When Ca3Mn2Ge3O12 (space group I41/a) is calculated with r²SCAN+U, the shortest Ge–O bond length is 1.74 Å, the shortest Mn–O bond length is 1.92 Å and the shortest Ca–O bond length is 2.34 Å.

When B2 AuZn (space group Pm-3m) is calculated with DFT-r2SCAN, the shortest Au–Zn bond length is 2.73 Å.

When Y3Cu2Ag4 (space group C2/m) is calculated with DFT-r2SCAN, the shortest Cu–Ag bond length is 2.57 Å and the shortest Y–Cu bond length is 3.03 Å.

We ran DFT-r2SCAN on MnFeB2 (space group P21/m) and found that its B–B nearest-neighbor distance is 1.78 Å, its shortest Fe–B bond length is 2.15 Å and its shortest Mn–B bond length is 2.16 Å.

We ran r²SCAN+rVV10 on Na2PuBr6 (space group Pnnm) and found that its shortest Pu–Br bond length is 2.76 Å and its shortest Na–Br bond length is 2.90 Å.

We ran DFT-r2SCAN on Rh3Ga (space group I4/mmm) and found that its shortest Rh–Ga bond length is 2.67 Å and its Rh–Rh nearest-neighbor distance is 2.67 Å.

We ran DFT-r2SCAN on CaPd3B (space group Cmcm) and found that its shortest Pd–B bond length is 2.14 Å and its shortest Ca–Pd bond length is 2.95 Å.

When La2Mg2Sn3 (space group C2/m) is calculated with DFT-r2SCAN, the Sn–Sn nearest-neighbor distance is 2.83 Å, the shortest Mg–Sn bond length is 2.85 Å and the shortest La–Sn bond length is 3.24 Å.

When BaCaNi (space group P21/m) is calculated with r²SCAN+rVV10, the Ni–Ni nearest-neighbor distance is 2.41 Å, the shortest Ca–Ni bond length is 2.88 Å and the shortest Ba–Ni bond length is 3.13 Å.

We ran DFT-r2SCAN on Ba2Cu3In (space group Fmmm) and found that its Cu–Cu nearest-neighbor distance is 2.47 Å, its shortest Cu–In bond length is 2.68 Å, its shortest Ba–Cu bond length is 3.37 Å and its shortest Ba–In bond length is 3.55 Å.

We ran r²SCAN+rVV10 on LiAlCr4Te8 (space group F-43m) and found that its shortest Al–Te bond length is 2.65 Å, its shortest Li–Te bond length is 2.68 Å and its shortest Cr–Te bond length is 2.69 Å.

We ran r²SCAN+rVV10 on Rb2CrAs2 (space group Ibam) and found that its shortest Cr–As bond length is 2.41 Å and its shortest Rb–As bond length is 3.49 Å.

We ran DFT-r2SCAN on CuSc7S5 (space group Cmcm) and found that its shortest Sc–S bond length is 2.54 Å and its shortest Cu–Sc bond length is 2.70 Å.

We ran DFT-r2SCAN on Ca2PtGa6 (space group P-3m1) and found that its shortest Pt–Ga bond length is 2.62 Å and its shortest Ca–Ga bond length is 3.11 Å.

We ran DFT-r2SCAN on Sr4Mg3Ir2 (space group C2/m) and found that its shortest Mg–Ir bond length is 2.66 Å and its shortest Sr–Ir bond length is 3.07 Å.

We ran DFT-r2SCAN on CeRh2Si (space group Cmcm) and found that its shortest Rh–Si bond length is 2.36 Å and its shortest Ce–Rh bond length is 2.98 Å.

When CaMgPdAg (space group F-43m) is calculated with DFT-r2SCAN, the shortest Ca–Ag bond length is 2.97 Å, the shortest Ca–Pd bond length is 2.97 Å and the shortest Mg–Pd bond length is 2.97 Å.

When Sc3Pt12Al (space group P4/mmm) is calculated with DFT-r2SCAN, the shortest Pt–Al bond length is 2.74 Å, the Pt–Pt nearest-neighbor distance is 2.74 Å and the shortest Sc–Pt bond length is 2.80 Å.

We ran DFT-r2SCAN on CoAuSn2 (space group P-3m1) and found that its shortest Co–Sn bond length is 2.61 Å and its shortest Co–Au bond length is 2.68 Å.

We ran DFT-r2SCAN on CuH4P2O6 (space group P21/c) and found that its shortest H–O bond length is 1.00 Å, its shortest H–P bond length is 1.39 Å, its shortest P–O bond length is 1.51 Å and its shortest Cu–O bond length is 1.92 Å.

When Na2HTeSO5F3 (space group P21/c) is calculated with DFT-r2SCAN, the shortest H–O bond length is 0.99 Å, the shortest S–O bond length is 1.47 Å, the shortest Te–O bond length is 1.91 Å, the shortest Te–F bond length is 1.95 Å, the shortest Na–O bond length is 2.30 Å and the shortest Na–F bond length is 2.32 Å.

When KTlBe2F8 (space group C2/m) is calculated with DFT-r2SCAN, the shortest Be–F bond length is 1.47 Å, the shortest Tl–F bond length is 2.16 Å and the shortest K–F bond length is 2.68 Å.

We ran r²SCAN+rVV10 on CsTl2PBr6 (space group R3m) and found that its shortest P–Br bond length is 2.42 Å, its shortest Tl–Br bond length is 3.07 Å and its shortest Cs–Br bond length is 3.74 Å.

We ran r²SCAN+U on Rb2NaFeO4 (space group C2) and found that its shortest Fe–O bond length is 1.70 Å, its shortest Na–O bond length is 2.25 Å and its shortest Rb–O bond length is 2.78 Å.